We ran r2SCAN+U on Mg₂MnO₄V (space group P2/m) and found that its crystal density is 4.59 g/cm^3 and its energy above the lowest-energy combination of other phases is 40 meV atom⁻¹.
When O₆SeSr₂Zn (space group Pnma) is calculated with r2SCAN, the crystal density is 4.03 g/cm^3, the energy above the lowest-energy combination of other phases is 194 meV atom⁻¹ and the cohesive energy is 4.31 eV atom⁻¹.
We ran r2SCAN+rVV10 on Fe₃Se₅Ta (space group P2₁/m) and found that its crystal density is 6.44 g/cm^3, its energy above the lowest-energy combination of other phases is 25 meV atom⁻¹, its cohesive energy is 4.61 eV atom⁻¹ and its total density of states (TDOS) at E_F is 0.16 per eV per atom.
When GaO₃V (space group R3̄) is calculated with r2SCAN+U, the crystal density is 5.64 g/cm^3 and the energy above the lowest-energy combination of other phases is 32 meV atom⁻¹.
When Co₃MgZn₂ (space group P3m1) is calculated with r2SCAN, the crystal density is 6.89 g/cm^3, the energy above the lowest-energy combination of other phases is 31 meV atom⁻¹, the cohesive energy is 3.19 eV atom⁻¹ and the total density of states (TDOS) at E_F is 0.45 per eV per atom.
When F₁₂InLi₃Y₂ (space group P2/c) is calculated with r2SCAN, the crystal density is 4.32 g/cm^3, the energy above the lowest-energy combination of other phases is 23 meV atom⁻¹ and the cohesive energy is 5.11 eV atom⁻¹.
When Au₃BiRb₂Sr₂ (space group R3̄m) is calculated with r2SCAN+rVV10, the crystal density is 7.67 g/cm^3, the energy above the lowest-energy combination of other phases is 120 meV atom⁻¹, the cohesive energy is 3.03 eV atom⁻¹ and the total density of states (TDOS) at E_F is 0.04 per eV per atom.
When As₅NbTi₃ (space group C2/m) is calculated with r2SCAN+rVV10, the crystal density is 6.35 g/cm^3, the energy above the lowest-energy combination of other phases is 158 meV atom⁻¹, the cohesive energy is 4.87 eV atom⁻¹ and the total density of states (TDOS) at E_F is 0.45 per eV per atom.
When MgRu₅ (space group P6₃/mcm) is calculated with r2SCAN, the crystal density is 10.51 g/cm^3, the energy above the lowest-energy combination of other phases is 249 meV atom⁻¹, the cohesive energy is 5.32 eV atom⁻¹ and the total density of states (TDOS) at E_F is 1.02 per eV per atom.
In experiments on In4O12Sn3 (rhombohedral, R-3), the density is 7.303 g/cm³ (calculated X-ray density, X-ray diffraction). We ran r2SCAN on In₄O₁₂Sn₃ (space group R3) and found that its crystal density is 7.25 g/cm^3, its energy above the lowest-energy combination of other phases is 73 meV atom⁻¹ and its cohesive energy is 4.60 eV atom⁻¹.
We ran r2SCAN on As₈Ba₁₁Fe₆O₃₈ (space group C2) and found that its crystal density is 4.87 g/cm^3, its energy above the lowest-energy combination of other phases is 89 meV atom⁻¹ and its cohesive energy is 5.09 eV atom⁻¹.
When orthorhombic GeNi is calculated with r2SCAN, the crystal density is 8.21 g/cm^3, the energy above the lowest-energy combination of other phases is -39 meV atom⁻¹, the cohesive energy is 4.52 eV atom⁻¹ and the total density of states (TDOS) at E_F is 0.28 per eV per atom.
When Cu₂HgRuSe₄ (space group P2₁) is calculated with r2SCAN+rVV10, the crystal density is 8.04 g/cm^3, the energy above the lowest-energy combination of other phases is 72 meV atom⁻¹, the cohesive energy is 3.57 eV atom⁻¹ and the total density of states (TDOS) at E_F is 0.03 per eV per atom.
When FeV(BO3)2 (space group P2/c) is calculated with r2SCAN+U, the crystal density is 4.14 g/cm^3 and the energy above the lowest-energy combination of other phases is 1 meV atom⁻¹.
When Mn₃V (space group Immm) is calculated with OFR2, the crystal density is 8.06 g/cm^3 and the total density of states (TDOS) at E_F is 1.05 per eV per atom.
We ran r2SCAN on O₅Sn₂Sr (space group Pbam) and found that its crystal density is 6.02 g/cm^3 and its cohesive energy is 5.05 eV atom⁻¹.
When CoMoN₃Sr (space group P2₁/c) is calculated with r2SCAN, the crystal density is 5.41 g/cm^3, the energy above the lowest-energy combination of other phases is 106 meV atom⁻¹ and the cohesive energy is 4.98 eV atom⁻¹.
Experimentally, CoTe2 (marcasite, Pnnm) has a density of 8 g/cm³ (from X-ray cell) and a cohesive energy of 3.1 eV per atom (atomization enthalpy at 298 K, emf cell). We ran r2SCAN+rVV10 on pyrite-type CoTe₂ and found that its crystal density is 8.19 g/cm^3, its cohesive energy is 3.51 eV atom⁻¹ and its total density of states (TDOS) at E_F is 0.246 per eV per atom.
Experiment gives MoF6 (orthorhombic, Pnma) a density of 3.27 g/cm³ (237 K). When MoF6 (space group Pnma) (no spin) is calculated with r2SCAN+U+rVV10, the crystal density is 3.72 g/cm^3.
We ran r2SCAN on GdHfLiO₄ (space group Pnma) and found that its crystal density is 8.00 g/cm^3, its energy above the lowest-energy combination of other phases is 1 meV atom⁻¹ and its cohesive energy is 6.78 eV atom⁻¹.
In the lab, S2Si (Ibam) shows a density of 2020 kg/m³ (298 K). We ran vdW-DF-cx on orthorhombic S₂Si and found that its crystal density is 2.10 g/cm^3 and its energy above the lowest-energy combination of other phases is 10 meV atom⁻¹.
Experimentally, O2V (P42/mnm) has a density of 4.65 g/cm³ (C4 (rutile type)). When rutile O₂V (space group P4₂/mnm) is calculated with r2SCAN+U, the crystal density is 4.67 g/cm^3, the energy above the lowest-energy combination of other phases is 30 meV atom⁻¹ and the total density of states (TDOS) at E_F is 0.24 per eV per atom.
When FeNaO₁₄Os₃Y₃ (space group R3̄m) is calculated with r2SCAN+U, the crystal density is 7.19 g/cm^3 and the energy above the lowest-energy combination of other phases is -14 meV atom⁻¹.
We ran r2SCAN on FePdAs (space group P21/m) and found that its crystal density is 8.97 g/cm^3, its energy above the lowest-energy combination of other phases is 51 meV atom⁻¹, its cohesive energy is 4.07 eV atom⁻¹ and its total density of states (TDOS) at E_F is 0.45 per eV per atom.